Computed values

- Lu4Pt2CoNiSb4 [R3m]: r2SCAN density of states within about 0.4 eV of the Fermi energy 0.328 states/eV per atom